Crystal & Symmetry & Case & Method & Atomic volume [Å3/atom] \\
\hline
LuIr2Ge & I4/mmm & no spin & PBE & 18.6 \\